DFT results

| Crystal | Space group | Case | Functional | Remark | Result |
|---|---|---|---|---|---|
| VCoSi | P63mc | - | HSE06 | - | N(E) within ~0.2 eV of E_F 0.182 states/eV per atom |
| AgGaTe2 | I-42d | +2.4% shear strain between [100] and [001] | r2SCAN | without LO-TO splitting | ω_max(Γ) 202 1/cm |
| Y3Au2Ga | P4/mmm | uniaxial strain ε = +1.5% along [100] | HSE06 | - | volume 23 Å^3/atom |
| Na2PbOTe | P4/mmm | - | PBEsol | without LO-TO splitting | ω_max(Γ) 308 1/cm |
| ordered Rb0.5K2.5P | P3m1 | - | PBEsol | - | formation energy -0.2 eV per atom |
| LaAuSe2 | Pnnm | (010) biaxial strain, ε = -3% | PBEsol | - | volume 27 Å^3/atom |
| InGa3Al2As6 | Cm | - | PET-OMAD-S (machine-learned potential) | - | formation energy -0.3 eV per atom |
| ordered Zr1.5Ti0.5N | Amm2 | - | PET-MAD-S 1.6 (machine-learned potential) | - | formation energy -1.4 eV per atom |
| CuHg2AlSe4 | I-4 | - | PET-MAD-S 1.6 (machine-learned potential) | - | bulk elastic modulus 56 GPa |
| FrLiHgTe2 | I-4m2 | - | r2SCAN | - | lattice parameter a 4.688 Å; lattice parameter c 16.01 Å; ρ_calc 6.472 g/cm3; mean nearest-neighbour (NN) spacing 3.116 Å; average distance from Te to its 4 nearest neighbors 2.883 Å |
| C15 Laves phase BaPd2 | Fd-3m | - | r2SCAN | - | volume 21 Å^3/atom |
| ZrIrCoAl | F-43m | - | SevenNet-l3i5 (machine-learned potential) | - | formation energy -0.7 eV per atom |
| Pb3CdS2Se2 | R3m | uniaxial strain ε = -3% along [11-20] | r2SCAN | - | strain energy E_s 4.237 meV atom⁻¹; axial stress under uniaxial loading (tensile positive) -1.748 GPa |
| ordered TiTe0.75Se0.25 | C2 | - | r2SCAN | - | formation energy -0.8 eV per atom |
| InAlBAs3 | P3m1 | - | MS2 | doubtful: it includes the strain energy of another functional's geometry | formation energy 0.0 eV per atom |
| ordered GaTe0.75Se0.25 | P3m1 | pressurized to 3 GPa | rVV10 | - | lowest zone-centre optic mode frequency (negative when imaginary) 25.57 1/cm |
| ordered AlP0.2As0.6Sb0.2 | Imm2 | - | vdW-DF | doubtful: it includes the strain energy of another functional's geometry | formation energy -0.5 eV per atom |
| ScZrGa | P4/nmm | - | SevenNet-l3i5 (machine-learned potential) | doubtful: it relaxed to a cell whose proportions differ from the given one's by over 8% | second-order elastic constant C44 31.53 GPa; ν_VRH 0.379; v_L (polycrystal) 4.348 km s⁻¹; aggregate shear-wave velocity V_S 1.920 km s⁻¹; Debye temperature Θ_D from the average sound velocity 234.5 K |
| BaCaAs2 | P-6m2 | - | SevenNet-0 (machine-learned potential) | - | second-order elastic constant C44 18.20 GPa; ν_VRH 0.305; v_L (polycrystal) 3.738 km s⁻¹; aggregate shear-wave velocity V_S 1.980 km s⁻¹; Debye temperature Θ_D from the average sound velocity 207.8 K |
| Pd9CdIn2 | P-3m1 | - | revTPSS | doubtful: it includes the strain energy of another functional's geometry | formation energy -0.4 eV per atom |
| La6Al2NO | Fm-3m | - | r2SCAN | doubtful | N(E) within ~0.2 eV of E_F 0.473 states/eV per atom |
| Ti3TaGe2 | P-3m1 | - | PBEsol | - | formation energy -0.6 eV per atom |
| AlB2-type CrB2 | - | - | vdW-DF2 | - | magnetic moment 0.5 μB per atom |
| CdSnSe | P3m1 | - | HSE06 | - | theoretical band gap E_g 0.0 eV |